Simulation summary

Formula, Space group, Case, Method, Result
cubic Laves phase Ir₂Sr, -, elements: metals, r2SCAN, minimum site-exchange energy of two unlike atoms 4.15 eV
monoclinic AgAlBeCdS₄, "Pc, #7", -, r²SCAN+rVV10, B0 77 GPa
TaAu2, I4/mmm, compare: mixture, PBEsol, volume calculated with the PBEsol functional 17.01 Å³ per atom; E_f (PBEsol) -0.121 eV atom⁻¹
triclinic O₄₁V₂Zr₁₈, "P1̄, #2", -, r²SCAN+U, density 5.63 g/cm^3; energy relative to competing phases 59 meV per atom
triclinic Al₃GaLi₄Se₄Te₄, "P1, #1", start: r²SCAN, GW (G₀W₀@r²SCAN), calculated band-gap energy 3.63 eV
hexagonal CN₂Zr₃, "P6₃/mmc, #194", (202̄1) face, r2SCAN, surface energy 2.17 J/m^2
orthorhombic CuP₃Si₂, "Cmc2₁, #36", -, "the study of doping limits (r²SCAN, against HSE06's band edges)", p-type dopability limit above the valence band edge -0.40 eV; n-type pinning energy below the CBM -0.11 eV
triclinic HgF₂·H₂O, "P1̄, #2", (010) face, band alignment in G0W0 (on r²SCAN's bands), E_vac − E_VBM at the G0W0 level 9.83 eV; depth of the G0W0 quasiparticle conduction band edge below the vacuum level 5.09 eV
Mg2Si2As3P, C2, (210) surface, r2SCAN, surface energy 0.79 J/m^2
monoclinic AsIrSe, "P2₁, #4", "neutral As monovacancy (VAs), As-rich growth conditions", r²SCAN+rVV10, E_form 3.89 eV
orthorhombic C₆MoNb₅, "Pmma, #51", -, r2SCAN, modulus of elasticity in shear 173 GPa; modulus of elasticity 438 GPa
tetragonal Ir₃Sc₅, "P4/ncc, #130", -, r2SCAN, total magnetic moment per atom 0.00 μ_B/atom
Ta2Sn, P4/nmm, -, r²SCAN+rVV10, total magnetic moment per atom 0.00 μ_B/atom
rhombohedral Mg₃Mn₃O₁₆V₄, "R32, #155", -, r²SCAN+U, enthalpy of formation -2.52 eV atom⁻¹
orthorhombic In₂NaPb₂Pd, "Cmcm, #63", H interstitial (Hᵢ), r2SCAN, binding energy of a single interstitial H atom -0.26 eV; excess volume of the cell with one added H atom over the pristine cell 3.2 Å³; change in total magnetic moment of the cell on adding one H atom 0.00 Bohr magnetons
ZnInGaS4, I-4, (110) surface, the study of adsorption in HSE06 (starting from r²SCAN+rVV10's structures), Ead of H using HSE06 0.41 eV